Simulation summary

decomposition of adsorbed CH2C(C)C(CHC)CHCHCC to adsorbed CCHCCHCHCC and adsorbed CH2CC on the Ru(10-11) surface
functional: optB88-vdW//rev-vdW-DF2
remark: the same calculation in rev-vdW-DF2 missed its lab check
energy barrier for the surface reaction from the adsorbed initial state: 0.84 eV

amorphous HfO2 bearing 6.7 OH groups per square nanometer, surface O atom (bonded to Hf, and to Mo of the adsorbate; 0.8 Å below the adsorbate-free surface's top heavy atom) beside intact adsorbed MoF6, coverage 0.84 per nm²
functional: r²SCAN on r²SCAN+rVV10 geometries
remark: one small patch, and a learned potential made the glass; partly dissociated, with a bond stretched by over 18%; a bond of the surface opens; less sure, as electrons probably drifted into a level that the hole pulls down
O Bader charge (core-hole state, incl. hole charge): -0.58 e

LiTl (space group Pm-3m), r2SCAN structure
functional: HSE06 + Boltzmann transport with a constant mean free path
remark: the same calculation in r2SCAN missed its lab check
ordinary low-field Hall coefficient R_H at 295 K (negative for electrons): -0.106 ×10⁻¹⁰ m³/C

reactant complex of the gas-phase reaction Si(CH3)2(N(CH3)2)2 + SiF(OH)(OSiH3)2 → Si(CH3)2(N(CH3)2)(OSiF(OSiH3)2) + HN(CH3)2, singlet; second reactant: a molecular model of a silanol beside a fluoride; surface modeled: silica
functional: ωB97M-V//ωB97X-D3(BJ)
remark: not checked against measurements
298 K enthalpy referenced to the isolated reactants: -50.6 kJ mol⁻¹

gaseous S2⁺, doublet, cation of: disulfur
functional: ωB97X-D3(BJ)
Hirshfeld partial charge on each sulfur atom: 0.50 e
Hirshfeld spin population per S atom: 0.50

amorphous SiO2 with 4.1 OH per nm², HfCl4 adsorbed on a full inhibitor layer of pivalic acid (bound by tBuCOOH + OH* → C5H9O2* + H2O; 2.8 per nm²), 1.45 nm² cell
functional: transition-state theory on r²SCAN+rVV10
remark: not checked against measurements; one patch of a glass that a learned potential made; the slab has a lower form; with estimated vibrations
activation energy for molecular desorption from the Arrhenius equation at 250 °C: 1.11 eV
log10 of the prefactor of molecular desorption in s⁻¹ at 250 °C: 17.9
log10 of the rate constant for non-dissociative desorption in s⁻¹ at 150 °C: 4.6
log10 of the rate constant for non-dissociative desorption in s⁻¹ at 250 °C: 7.2
log10 of the rate constant for non-dissociative desorption in s⁻¹ at 350 °C: 8.9

gas-phase reaction [CdH2]2 → 2 CdH2
functional: a collision-limit estimate on PBE0-D3(BJ)
remark: not checked against measurements; the dimer is a loose pair
log10(k∞,max/s⁻¹) at 200 °C: 11.5
log10(k∞,max/s⁻¹) at 300 °C: 12.1
log10(k∞,max/s⁻¹) at 400 °C: 12.4

dissociative ionization of gas-phase ZrCl4(OH2) by electron impact to give ZrCl3(OH2)⁺ + Cl + 2e⁻
functional: r²SCAN-D4//ωB97X-D3(BJ)
remark: not checked against measurements
thermodynamic threshold (T = 0 K): 11.17 eV

water attack on cluster-modeled GaP (Ga(OH)2(H2O)-PH2) with Ga-P bond rupture in aqueous solution, 2 further explicit waters, in pure water, hydrolysis
functional: ωB97M-V/SMD//B3LYP-D4
remark: this method missed its lab check; includes the metal's uptake of water; the metal may hold too few waters
complexation free energy at 25 °C (reactant complex minus separated reactants): -1.0 kJ mol⁻¹
ΔG‡ of the first step (H transfer) measured from the separated reactants at 25 °C: 69.5 kJ mol⁻¹
ΔG of INT relative to isolated reactants at 25 °C (bond uncleaved, no new non-water ligand on the metal): 23.9 kJ mol⁻¹
relative free energy of the product complex (PC) at 25 °C, with the sum of the isolated reactants set to zero: -5.1 kJ mol⁻¹

freestanding monolayer 2H-WSe2 with CO at the Se site
functional: r²SCAN+rVV10
remark: such values missed their lab check
(1-/2-) level relative to the valence band maximum: 2.20 eV
(1-/2-) level's depth below the conduction band minimum: -0.49 eV
CTL (-1/-2) w.r.t. vacuum: -3.15 eV

gaseous HNCO, name: isocyanic acid
functional: ωB97X-D3(BJ)
C–O distance: 1.163 angstrom
C–N distance: 1.211 angstrom
N–H distance: 1.005 angstrom

N dangling bond bonded to two Si, close to the interface of Si3N4 on (001) Si, 1.4 Å into the amorphous Si3N4 from interface 2
functional: TASK
remark: one site in one model; one charge is only metastable; the glass itself may hold the carrier; the same calculation in HSE06 missed its lab check
trap energy E_T − E_V for the 0/-1 transition, referenced to the Si valence band: -0.77 eV